Calculated properties

compound  space group  case  theory  remark  result
In1 Mg2 Na1 S3 Se1  Cm  -  PET-OMAD-S (machine-learned potential)  -  atomic volume 25.2 Å^3/atom
C2 Hf1 Ti1  Pmmn  -  PET-OMAD-S (machine-learned potential)  -  ΔEf -0.92 eV atom⁻¹
Hg3 Mg1 S4  P-43m  -  LDA  doubtful: the gap is so narrow that the bands may be inverted  hole eff. mass (directional harmonic avg.) 0.092 m0
Ag6 S6 Te1  R-3m  -  HSE06  -  electronic density of states near the Fermi level (within about 0.4 eV) 0.183 states/eV per atom
Ag1 Cu1 La1 Zn3  P-6m2  -  PET-MAD-S 1.6 (machine-learned potential)  -  VRH shear modulus G 37.12 GPa; VRH-averaged elastic modulus E 97.26 GPa; elastic constant C11 127.3 GPa; elastic constant C12 59.70 GPa; elastic constant C13 64.73 GPa; elastic constant C33 136.2 GPa
C2 Ga1 Ge1 W4  P-6m2  using the V4GaGeC2 cell parameters  r²SCAN  -  calculated energy band gap 0.00 eV
Al2 As1 B1 P2  P3m1  -1% (10-10) biaxial strain  PBEsol  -  calculated minimum direct band gap 1.157 eV
Ag2HgBr2I2  P1  -  r²SCAN  -  unit cell dimension a 6.058 angstrom; unit-cell edge length b 6.362 angstrom; c-axis length 7.654 angstrom; theoretical density 5.604 g/cm3; average nearest-neighbour interatomic distance 2.724 angstrom; smallest first-neighbour distance of silver 2.696 angstrom
Cu2InGaTe2Se2  Fmm2  -  SevenNet-l3i5 (machine-learned potential)  -  lowest ω_opt(Γ) (< 0 if imaginary) 51.28 1/cm
Ba6 O8 Zr1  Fm-3m  -  r²SCAN  -  calculated minimum direct band gap 3.029 eV
Ga2 P1 Sb1  P-4m2  -  LC-ωPBE  -  calculated energy band gap 5.24 eV
Ta3 Ti5  P4/mmm  -  HSE06  doubtful: the k-mesh, or the interpolation on it, may be too coarse  electronic density of states near the Fermi level (within about 0.2 eV) 1.184 states/eV per atom